Calculated properties

When Al8Mn5(231) surface (I4/m) is calculated with PET-MAD, on structures that it relaxed and DFT didn't (remark: on (231), O next to Al, H to Al and Mn), the dissociative adsorption barrier of gas-phase H2O (MLIP, on MLIP-relaxed structures) is 0.48 eV, the activation energy for H2O* dissociation (ML potential energies and geometries) is 0.81 eV and the transition-state energy for H2O dissociation (MLIP energies and geometries) is 0.48 eV.